Computed values

Crystal; Case; Method; Remark; Result
a-MoO3 with 4.1 OH/nm² (Mo native oxide model); "reaction O-H* + Ru(EtCp)2 → O-Ru(EtCp)* + EtCpH (Ru(EtCp)2 = bis(ethylcyclopentadienyl)ruthenium) at a full inhibitor layer of butylphosphonic acid (bound by BuPO3H2 + OH* → PC4H10O3* + H2O; 3.4 per nm²), less one molecule per cell,, supercell area of 1.46 nm²"; HSE06-D3(BJ)//r2SCAN+rVV10; "not checked against measurements; its electronic state is in doubt; one patch of a glass that a learned potential made; the reference layer relaxed to a lower form"; reaction energy (from the separated reactants to the separated products) 1.20 eV
amorphous HfO2 with 6.7 OH per nm²; "reaction C3H7O* + H2O → iPrOH + OH* at a full inhibitor layer of isopropanol (bound by iPrOH + OH* → C3H7O* + H2O; 5.0 per nm²), 1.19 nm² cell"; optB88-vdW//r2SCAN+rVV10; "r2SCAN+rVV10 missed its lab check on layers' densities and losses; one patch of a glass that a learned potential made; other bonds change too; the product isn't quite the equation's"; reaction energy (from the separated reactants to the separated products) 0.22 eV
bare Mo(110); "reaction [C4H11O3Si]H* + MoCl5 → [C4H11O3Si]MoCl4* + HCl at a full inhibitor layer of butyltrihydroxysilane (bound by Si(nBu)(OH)3 → SiC4H11O3* + ½ H2; 5.2 per nm²), 1.54 nm² cell"; optB88-vdW//r2SCAN+rVV10; "not checked against measurements; a product has no bond to the surface, and might desorb; the reference layer relaxed to a lower form"; reaction energy (from the separated reactants to the separated products) -0.50 eV
clean TiN (100) facet; "reaction [C6H5N]H* + Mn(iPr-amd)2 → [C6H5N]Mn(iPr-amd)* + HiPr-amd (Mn(iPr-amd)2 = bis(N,N'-diisopropylacetamidinato)manganese) at a full inhibitor layer of aniline (bound by aniline → C6H6N* + ½ H2; 4.5 per nm²), less one molecule per cell,, supercell area of 1.78 nm²"; rev-vdW-DF2//r2SCAN+rVV10; not checked against measurements; reaction energy (from the separated reactants to the adsorbed products) 2.12 eV
amorphous WO3 with 4.1 OH per nm² (a model of tungsten's native oxide); reaction O-H* + Mo(cht)(CO)3 → O-Mo(CO)3(cht·H)* (Mo(cht)(CO)3 = tricarbonyl(cycloheptatriene)molybdenum), 1.46 nm² cell; optB88-vdW//r2SCAN+rVV10; "not checked against measurements; one patch of a glass that a learned potential made"; reaction energy (from the separated reactants to the adsorbed products, with the surface annealed) -1.36 eV
bare Cu(111); "reaction Ru(tmm)(CO)3 → Ru(tmm)(CO)2* + CO* (Ru(tmm)(CO)3 = tricarbonyl(trimethylenemethane)ruthenium) at a full inhibitor layer of 1,3-diisopropylimidazol-2-ylidene (bound by IiPr → IiPr*; 1.3 per nm²), 1.48 nm² cell"; optB88-vdW//r2SCAN+rVV10; "not checked against measurements; the inhibitors move aside, over an unknown barrier"; reaction energy (from the separated reactants to the adsorbed products) -0.26 eV
(0001)-oriented 4H-SiC whose topmost Si atoms each carry one OH; reaction O-H* + HfCp(NMe2)3 → O-Hf(NMe2)3* + CpH (HfCp(NMe2)3 = (cyclopentadienyl)tris(dimethylamido)hafnium), supercell area of 0.98 nm²; ωB97M-V//r2SCAN+rVV10; "not checked against measurements; on the hexagonally stacked one of this polytype's two terraces; other bonds change too"; reaction energy (from the separated reactants to the separated products) -1.22 eV
Cu2O(100) surface bearing 5.6 bridging OH groups per nm², representing the native oxide of copper; "reaction HfCl4 → HfCl3* + Cl* at a full inhibitor layer of 3-hexyne (bound by hexyne + H* → C6H11*; 2.8 per nm²), supercell area of 1.43 nm²"; HSE06-D3(BJ)//r2SCAN+rVV10; "not checked against measurements; in the adsorbed product the ligand only bridges to the surface"; reaction energy (from the separated reactants to the adsorbed products) -1.70 eV
pristine Ta(110); "reaction Ru(tmm)(CO)3 → C7H5O3Ru* + H* (by C-H scission; Ru(tmm)(CO)3 = tricarbonyl(trimethylenemethane)ruthenium), supercell area of 1.23 nm²"; rev-vdW-DF2//r2SCAN+rVV10; not checked against measurements; reaction energy (from the separated reactants to the adsorbed products) -7.60 eV
pristine Ru(0001); "reaction [C6H6N]* + CCTBA → [C6H6N]Co2(CO)5(C6H10)* + CO (CCTBA = dicobalt hexacarbonyl tert-butylacetylene) at a full inhibitor layer of aniline (bound by aniline → C6H6N* + ½ H2; 1.9 per nm²), supercell area of 1.57 nm²"; r2SCAN+rVV10; "not checked against measurements; a spectator ligand has slipped on or left its metal"; "reaction energy (from the separated reactants to the adsorbed products) -1.55 eV; reaction energy (from the separated reactants to the separated products) 0.63 eV"
H-terminated Si(110) (one H per top-layer Si atom); reaction Si-H* + Hf(MeCp)2Me(OMe) → Si-Hf(MeCp)2Me* + MeOH (Hf(MeCp)2Me(OMe) = methoxo(methyl)bis(methylcyclopentadienyl)hafnium), supercell area of 1.25 nm²; rev-vdW-DF2//r2SCAN+rVV10; not checked against measurements; "reaction energy (from the separated reactants to the adsorbed products) 1.35 eV; reaction energy (from the separated reactants to the separated products) 1.72 eV; reaction energy (from the separated reactants to the separated products, with the surface annealed) 1.30 eV; desorption energy of the gaseous product 0.37 eV"
(0001) surface of wurtzite CoO bearing 5.7 bridging OH groups per square nanometre, representing cobalt native oxide; "reaction [C2H5O]* + Hf(NMe2)4 → NMe2* + [C2H5O]Hf(NMe2)3 (Hf(NMe2)4 = tetrakis(dimethylamido)hafnium) at a full inhibitor layer of ethanol (bound by EtOH + OH* → C2H5O* + H2O; 5.7 per nm²), supercell area of 1.40 nm²"; optB88-vdW//r2SCAN+rVV10; "not checked against measurements; other bonds change too; this method nearly closes the oxide's gap"; "reaction energy (from the separated reactants to the adsorbed products) -0.71 eV; reaction energy (from the separated reactants to the separated products) 0.09 eV"
pristine W(110); "reaction SiH3(NiPr2) → SiH2(NiPr2)* + H* (SiH3(NiPr2) = (diisopropylamino)silane) at a full inhibitor layer of butanethiol (bound by BuSH → C4H9S* + ½ H2; 6.1 per nm²), less one molecule per cell,, supercell area of 1.48 nm²"; rev-vdW-DF2//r2SCAN+rVV10; "not checked against measurements; the reference layer relaxed to a lower form"; reaction energy (from the separated reactants to the adsorbed products) 0.28 eV
non-crystalline TiO2 with 4.1 surface OH groups per square nanometer; reaction Mo(C6H6)2 → Mo(C6H6)* + C6H6, supercell area of 1.46 nm²; optB88-vdW//r2SCAN+rVV10; "not checked against measurements; a structure isn't fully relaxed; one patch of a glass that a learned potential made"; reaction energy (from the separated reactants to the separated products) 0.02 eV
dried amorphous SiO2, with strained, exposed Si and 1.4 free OH per nm²; reaction O-H* + Mo(PhEt)2 → O-Mo(PhEt)(PhEt·H)* (Mo(PhEt)2 = bis(ethylbenzene)molybdenum), 1.45 nm² cell; r2SCAN+rVV10; "not checked against measurements; one patch of a glass that a learned potential made; the slab has a lower form"; reaction energy (from the separated reactants to the adsorbed products) -0.57 eV
bare Co(0001); "reaction C4H10O3P* → C4H10O2P* + O* at a full inhibitor layer of butylphosphonic acid (bound by BuPO3H2 → PC4H10O3* + ½ H2; 5.4 per nm²), 1.47 nm² cell"; rev-vdW-DF2//r2SCAN+rVV10; "r2SCAN+rVV10 missed its lab check on layers' densities and losses; the products may lie far above their lowest places"; reaction energy (to the adsorbed products) 1.40 eV
hydroxylated hexagonal La2O3(0001), with 10.0 OH per nm²; reaction Ru(dmbd)(CO)3 → Ru(dmbd)(CO)2* + CO (Ru(dmbd)(CO)3 = tricarbonyl(2,3-dimethylbutadiene)ruthenium), 1.20 nm² cell; ωB97M-V//r2SCAN+rVV10; "not checked against measurements; the slab has a lower form; the surface has many forms, and lower ones may exist"; "reaction energy (from the separated reactants to the adsorbed products) -0.37 eV; reaction energy (from the separated reactants to the separated products) -0.11 eV; desorption energy of the gaseous product 0.26 eV"
amorphous InGaZnO4 with 6.9 OH per nm²; reaction O-H* + Hf(OtBu)4 → O-Hf(OtBu)3* + tBuOH (Hf(OtBu)4 = tetrakis(tert-butoxo)hafnium), 2.33 nm² cell; HSE06-D3(BJ)//r2SCAN+rVV10; "not checked against measurements; one patch of a glass that a learned potential made; the slab has a lower form"; "reaction energy (from the separated reactants to the adsorbed products) -2.42 eV; reaction energy (from the separated reactants to the separated products) -1.91 eV; desorption energy of the gaseous product 0.51 eV"
bare C54-TiSi2(001); "reaction C5H4N* + H2 → pyridine + H* at a full inhibitor layer of pyridine (bound by pyridine → C5H4N* + H*; 3.8 per nm²), 1.57 nm² cell"; optB88-vdW//r2SCAN+rVV10; "r2SCAN+rVV10 missed its lab check on layers' densities and losses; other bonds change too; the slab has a lower form"; "reaction energy (from the separated reactants to the adsorbed products) 0.50 eV; reaction energy (from the separated reactants to the separated products) 1.94 eV; desorption energy of the gaseous product 1.44 eV"
disordered RuO2 adlayer on Ru(0001) with surface OH coverage of 3.8 per nm² (model of native RuOx on Ru); reaction HfCp2Cl2 → Hf(C5H5)2Cl* + Cl* (HfCp2Cl2 = dichlorobis(cyclopentadienyl)hafnium), supercell area of 1.57 nm²; r2SCAN+rVV10; "not checked against measurements; one patch of a glass that a learned potential made"; reaction energy (from the separated reactants to the adsorbed products) -1.60 eV
β-Si3N4(0001) with 6.0 OH and 6.0 NH per nm², carrying the product of O-H* + Ru(PhEt)(Et-chd) → O-Ru(PhEt)(Et-chd·H)*; reaction Ru(PhEt)(Et-chd·H)* + H2 → RuH(PhEt)* + Et-chd·H2, supercell area of 1.50 nm²; ωB97M-V//r2SCAN+rVV10; "not checked against measurements; the slab has a lower form"; "reaction energy (from the separated reactants to the adsorbed products) 0.62 eV; reaction energy (from the separated reactants to the separated products) 0.76 eV; desorption energy of the gaseous product 0.13 eV"
product state of O-H* + RuCpEt(CO)2 → O-Ru(C5H5)(CO)2* + C2H6 on amorphous Ta2O5 with 4.7 OH per nm²; reaction Ru(C5H5)(CO)2* + H2 → RuH(CO)2* + CpH, supercell area of 1.27 nm²; optB88-vdW//r2SCAN+rVV10; "not checked against measurements; one patch of a glass that a learned potential made; the slab has a lower form"; reaction energy (from the separated reactants to the separated products) 1.11 eV
Si0.5Ge0.5(100)-(2×1):H (1 H per dimer atom); reaction Ge-H* + MoOCl4 → Ge-Cl* + MoHOCl3, supercell area of 1.22 nm²; HSE06-D3(BJ)//r2SCAN+rVV10 with a ωB97M-V cluster correction; "not checked against measurements; one random arrangement of the alloy"; "reaction energy (from the separated reactants to the adsorbed products) -0.94 eV; reaction energy (from the separated reactants to the separated products) -0.38 eV; desorption energy of the gaseous product 0.56 eV"
hydroxylated m-ZrO2(-111) surface (4.5 bridging OH/nm²); "reaction [C4H9S]* + MoO2Cl2 → Cl* + [C4H9S]MoO2Cl* at a full inhibitor layer of butanethiol (bound by BuSH + OH* → C4H9S* + H2O; 3.0 per nm²), supercell area of 1.33 nm²"; HSE06-D3(BJ)//r2SCAN+rVV10; "not checked against measurements; in the adsorbed product the ligand only bridges to the surface"; reaction energy (from the separated reactants to the adsorbed products) -2.52 eV